EAM (force field) predicts that orthorhombic Ni3Pd2Co2 (Imm2) has a bulk elastic modulus of 159 GPa.
r2SCAN gives rhombohedral CdTe (R3m) a bulk elastic modulus of 40 GPa. As measured, CdTe (zincblende, F-43m) has a bulk modulus of 42 GPa.
EAM (force field) gives trigonal Mo6Ta2Ti (P-31m) a bulk elastic modulus of 223 GPa.
r2SCAN gives trigonal RuW2 (P-3m1) a bulk elastic modulus of 309 GPa.
PBEsol gives rhombohedral RhV3Hf2 (R-3m) a bulk elastic modulus of 187 GPa.
PET-OMat-S (machine-learned potential) gives cubic SnCuCoSc (F-43m) a bulk elastic modulus of 116 GPa.
SevenNet-0 (machine-learned potential) predicts that WMoSi4C6 (P3m1) has a bulk elastic modulus of 215 GPa.
SevenNet-l3i5 (machine-learned potential) gives tetragonal ordered Ba0.25Ca0.75S (P4/mmm) (on the lattice of BaSr3S4) a bulk elastic modulus of 30 GPa.